First-principles data

Q: What does r2SCAN give for oxygen-vacancy–nitrogen complex near the amorphous SiO₂/amorphous InGaZnO₄ interface (model no. 2) (d_int = 1.2 Å (in a-InGaZnO₄, from interface #1)) (remark: one site in one model; one charge is only metastable; the defect moves or rebonds away from this site; a nearby site is lower; a lower state of another sort isn't counted; includes a wider rearrangement of the stack; an unsure charge correction; its depth differs with its charge; the same calculation in HSE06 missed its lab check)?
A: The transition level above valence band of amorphous InGaZnO4 (+4/+3) is 2.55 eV.

Task: estimate the HISS result for interstitial H near the interface of SiO2 on relaxed Si0.25Ge0.75(001) (distance to interface 2 = 5.7 Å, in a-SiO₂, CN(O) = 1 at q = +1, CN(Si) = 1 at q = -1) (remark: one site in one model; its depth differs with its charge; the same calculation in HSE06 missed its lab check).
Answer: effective correlation energy U (charge 0) -1.14 eV

Task: estimate the r2SCAN result for a Zn atom (bonded to 5 O; to 4 O without the defect; 3.92 Å from the defect) at an O vacancy (charge 0; the missing O was bonded to 4 Zn; nearest metals Zn at 1.6 Å, Zn at 1.8 Å, Zn at 1.8 Å, Zn at 2.2 Å and Zn at 2.7 Å) in amorphous In-Zn mixed oxide with a molar In-to-Zn ratio of 1:5 (remark: not checked against measurements; a learned potential made the glass; it may ionize in a larger cell; with the core hole its sign may differ).
Answer: initial-state Zn 1s binding-energy shift (relative to its element's mean in the defect-free film) 0.36 eV and initial-state Zn 1s binding-energy shift (relative to the same atom without the defect) -0.10 eV

Task: estimate the r2SCAN+rVV10//rev-vdW-DF2 result for ZrF₄* + AlI₃* → AlFI₃* + ZrF₃* on the Al-terminated (110) surface of D0₂₃ ZrAl₃ (remark: the same calculation in rev-vdW-DF2 missed its lab check; close to its periodic image, so may depend on the cell's size; further bonds break past the saddle; the top lies below the separated reactants or products).
Answer: activation barrier from the separately adsorbed reactants 1.33 eV

Task: estimate the PBEsol on r2SCAN+rVV10 geometries result for perovskite-phase SrZrO₃ with Hf occupying 6 of the Zr sites in 8 formula units (single SQS realization in space group P21/m, no external stress, a ≤ b ≤ c in the pseudocubic frame) (remark: this method missed its lab check).
Answer: optical permittivity along a 4.48, optical permittivity along b 4.50 and optical permittivity along c 4.50

Task: estimate the LAK ΔSCF on r2SCAN geometries result for a Zn atom (neighbours O at 1.98, 2.00 and 2.05 Å; H at 1.62 Å; nearest metal Zn at 3.00 Å; 1.62 Å from the defect) at an O vacancy with one H 2.9 Å away (charge -1; as H on metal; the missing O was bonded to 1 Ga and 2 Zn; the metals nearest to the vacant site are Ga at 1.5 Å, Zn at 1.7 Å, Zn at 1.8 Å, Zn at 2.7 Å and Ga at 3.3 Å) in amorphous In-Ga-Zn oxide (In:Ga:Zn = 1:3:6) (remark: not checked against measurements; a learned potential made the glass; metals trap two of the electrons, and in HSE06 such forms are almost never as stable as charge +1; without the cell's charged background, about 0.2 eV higher per unit of positive charge).
Answer: core-level Zn 2p binding-energy shift (relative to its element's mean in the defect-free film) -0.09 eV

Q: What does r2SCAN give for a Ga atom (neighbours O at 1.84, 1.87, 1.87, 1.87 and 2.25 Å; nearest metal Ga at 2.90 Å; 5.66 Å from the defect) at an O vacancy holding one H (charge 0; as H on metal; the missing O was bonded to 4 Ga; nearest metals Ga at 1.9 Å, Ga at 2.1 Å, Ga at 2.5 Å, Ga at 2.5 Å and Ga at 2.6 Å) in amorphous In-Ga mixed oxide with a molar In-to-Ga ratio of 1:5 (remark: not checked against measurements; a learned potential made the glass; it may ionize in a larger cell; this method's Ga and In couplings were 30 to 70% too small in two measured radicals; the isotropic part lacks core polarization; this form is never the stable one in HSE06)?
A: The isotropic ⁶⁹Ga hyperfine coupling is 128 MHz, the principal ⁶⁹Ga hyperfine value (smallest in size) is 124 MHz, the principal ⁶⁹Ga hyperfine value (middle in size) is 124 MHz and the principal ⁶⁹Ga hyperfine value (largest in size) is 134 MHz.

Task: estimate the G0W0@ωB97X-D3(BJ)//ωB97X-D3(BJ) result for gaseous (SiCl3)2O (name: hexachlorodisiloxane).
Answer: binding energy of occupied level 7 (counted from the highest, with levels of like energy grouped) 14.0 eV, binding energy of occupied level 8 (counted from the highest, with levels of like energy grouped) 15.1 eV, binding energy of occupied level 9 (counted from the highest, with levels of like energy grouped) 16.1 eV, binding energy of occupied level 10 (counted from the highest, with levels of like energy grouped) 16.1 eV, binding energy of occupied level 11 (counted from the highest, with levels of like energy grouped) 16.5 eV and binding energy of occupied level 12 (counted from the highest, with levels of like energy grouped) 17.6 eV